First-principles data

r2SCAN with half a core hole gives an O atom (neighbours Ga at 1.84 Å (which has 4 O), In at 2.08 Å (5 O), In at 2.10 Å (5 O)) in amorphous In-Ga oxide (In:Ga = 1:1) (defect-free, quenched sample 3, 1 eV broadening, energy scale calibrated to ZnO's measured peak) (remark: such values missed their lab check; a learned potential made the glass) an oxygen K-edge photoabsorption onset (defined by σ reaching 0.25 Mb) of 531.77 eV, a normalized first moment of the O K-edge XAS spectrum over 528–548 eV of 539.05 eV, a position of the 1st of 3 absorption peaks at the O K edge of 533.2 eV, an O K-edge XAS peak position (peak 2 of 3) of 539.1 eV and an oxygen K-edge NEXAFS peak position (3rd peak out of 3) of 546.0 eV.
r2SCAN with spin–orbit coupling predicts that alpha′-InAg3 (r2SCAN structure) has a vF (Fermi-surface average) of 13.6 ×10⁵ m/s.
binary-encounter-Bethe (BEB) theory on Hartree-Fock orbitals with an ωB97M-V threshold gives gaseous GeHMe3 (name: trimethylgermane) (remark: not checked against measurements) an electron-impact ionization rate constant (Maxwellian EEDF, Te = 2 eV) of 2.8e-16 m³/s, an electron-impact ionization rate constant (Maxwellian EEDF, Te = 3 eV) of 2.5e-15 m³/s, an electron-impact ionization rate constant (Maxwellian EEDF, Te = 5 eV) of 1.7e-14 m³/s and an electron-impact ionization rate constant (Maxwellian EEDF, Te = 10 eV) of 9.1e-14 m³/s.
binary-encounter-Bethe (BEB) theory on Hartree-Fock orbitals with an ωB97M-V threshold gives gaseous AlMe(NCO) (name: (isocyanato)(methyl)aluminium) (remark: not checked against measurements) an electron-impact ionization rate constant (Maxwellian EEDF, Te = 2 eV) of 5e-16 m³/s, an electron-impact ionization rate constant (Maxwellian EEDF, Te = 3 eV) of 2.9e-15 m³/s, an electron-impact ionization rate constant (Maxwellian EEDF, Te = 5 eV) of 1.5e-14 m³/s and an electron-impact ionization rate constant (Maxwellian EEDF, Te = 10 eV) of 7.2e-14 m³/s.
r2SCAN+rVV10 predicts that adsorbed O atom on the bare (111) surface of gold (coverage 0.86 per nm²) (remark: the real surface's reconstruction is left out) has a d_min(O_ads-Au_surf) of 2.12 Å.
HSE06 on r2SCAN geometries gives a Ga atom (bonded to 5 O; 3.57 Å from the defect) at an O vacancy (charge +2; the missing O was bonded to 2 In and 1 Ga; nearest metals In at 2.3 Å, In at 2.3 Å, Ga at 2.4 Å, Zn at 2.6 Å and Zn at 3.4 Å) in amorphous In-Ga-Zn oxide (In:Ga:Zn = 4:2:3) (remark: such values missed their lab check; a learned potential made the glass) a C_Q(⁷¹Ga) of 10.4 MHz.
PBE0-D4//rev-vdW-DF2 gives solid Ni(C6H14PSe2)2 (C6H14PSe2 has SMILES CC(C)P(=[Se])([Se-])C(C)C) (molecular crystal, space group P21/c, 2 formula units per primitive cell) (remark: the same calculation in rev-vdW-DF2 missed its lab check on differences between like compounds) an energy of sublimation in the static-lattice approximation of 161.0 kJ/mol, a heat of sublimation at 298 K of 158.0 kJ/mol and a dispersion component (D4) of the static energy of sublimation of 159.8 kJ/mol.
DFT (PBEsol) predicts that Al on Si's site in a stack of amorphous SiO2 between W(110) electrodes with 1.8 more O per nm² (3.0 Å from the electrode's outer plane at interface 1, in the amorphous SiO2, at a site bonded to 4 O, 8.8×10¹³ per cm²) (remark: one site in one model; includes another atom's leaving its site) has a number of electrons donated to the metal gate by the defect, Bader partitioning of -0.44 and a qB(Al), the net Bader charge of 2.54 e.